First-principles data

* Pb3Sn3S2Se4 in P-3m1, (10-10) surface, 10.9 Å film: HISS electron affinity 4.02 eV
* Rb$_2$PdBr$_4$Cl$_2$ in I4/mmm, tetragonal, (101) facet, film 17.6 angstroms in thickness: TASK electron affinity 5.26 eV
* PtTe in P4$_2$/mmc, tetragonal, (101) facet, film 13.6 angstroms in thickness: DFT (r2SCAN) electron affinity 4.85 eV
* ordered Mg$_{0.5}$Zn$_{0.5}$Se in Pmc2$_1$, orthorhombic, (010) facet, film 14.2 angstroms in thickness: DFT (r2SCAN) electron affinity 3.46 eV
* ordered BaS$_{0.25}$Se$_{0.75}$ in R$\bar{3}$m, rhombohedral, (11$\bar{2}$0) facet, film 11.5 angstroms in thickness: HISS electron affinity 1.83 eV
* K$_2$HOCl in P2$_1$/m, monoclinic, (010) facet, film 8.3 angstroms in thickness: DFT (r2SCAN) electron affinity 0.84 eV
* Ba$_4$As$_2$O in I4mm, tetragonal, (100) facet, film 10.1 angstroms in thickness: vdW-DF-cx electron affinity 0.37 eV
* Ag$_2$TlAsS$_4$ in I222, orthorhombic, (010) facet, film 6.8 angstroms in thickness: HISS electron affinity 3.42 eV
* Cd$_3$Zn$_2$S$_2$Te$_3$ in Imm2, orthorhombic, (100) facet, film 6.4 angstroms in thickness: DFT (r2SCAN) electron affinity 3.89 eV
* CdHg$_2$ZnS$_4$ in I$\bar{4}$2m, tetragonal, (100) facet, film 5.7 angstroms in thickness: hybrid DFT (HSE06) electron affinity 4.71 eV
* BaInTaO5, (110) film, about 11 Å thick (on the ordered crystal's own axes), with Pb for the outermost Ba: HISS electron affinity 2.92 eV
* RaAg$_2$SiSe$_4$ in I222, orthorhombic, (010) facet, film 10.9 angstroms in thickness: hybrid DFT (HSE06) electron affinity 3.39 eV
* BiBr$_3$ in P2$_1$/c, monoclinic, atomically thin sheet, 2-layer-thick film: PBE0@PBE electron affinity 3.66 eV
* IrAsTe in P2$_1$/c, monoclinic, (010) facet, film 12.3 angstroms in thickness: HISS+SOC electron affinity 4.53 eV
* zircon-type LuVO$_4$, (100) facet, film 10.5 angstroms in thickness: r2SCAN+D3(BJ)-ATM electron affinity 4.50 eV
* MgS$_2$ in R$\bar{3}$m, rhombohedral, (11$\bar{2}$0) facet, film 3.9 angstroms in thickness: DFT (LDA) electron affinity 4.26 eV